PET-OMat-S (machine-learned potential) run on rubidium germanium tribromide (RbGeBr3) (Pm-3m), pressurized to 2 GPa finished: lowest ω_opt(Γ) (< 0 if imaginary) = -53.11 1/cm
GGA-PBE run on rutile germanium(IV) oxide finished: lowest ω_opt(Γ) (< 0 if imaginary) = 151.3 1/cm
GGA-PBE run on Hf2AgCd (P4mm), +1.5% equibiaxial strain in (001) (remark: doubtful: differences from other cells or methods may come from unequal k-meshes, smearings or other settings) finished: lowest ω_opt(Γ) (< 0 if imaginary) = 82.20 1/cm
vdW-DF-cx run on SnWO5 (I4mm) finished: lowest ω_opt(Γ) (< 0 if imaginary) = -172.2 1/cm
SevenNet-0 (machine-learned potential) run on HfZrSnS6 (P3m1) finished: lowest ω_opt(Γ) (< 0 if imaginary) = 46.71 1/cm
GGA-PBE run on KAg2TaS4 (I-42m) finished: lowest ω_opt(Γ) (< 0 if imaginary) = 27.54 1/cm
WC run on rock-salt ScS (Fm-3m), +2% biaxial strain in the (001) plane finished: lowest ω_opt(Γ) (< 0 if imaginary) = 280.9 1/cm
EAM (force field) run on W2Mo (P-3m1), (0001) biaxial strain, ε∥ = +3%, ε⊥ = 0 finished: lowest ω_opt(Γ) (< 0 if imaginary) = 131.2 1/cm